| Formula | Symmetry | Theory | ΔE$_{f}$ [eV per atom] |
|---|---|---|---|
| BaBiCuS$_{2}$Se | #63 | PET-OMat-S (machine-learned potential) | -0.89 |
| Mo8Ni | I4/mmm | RPA@r2SCAN | 0.13 |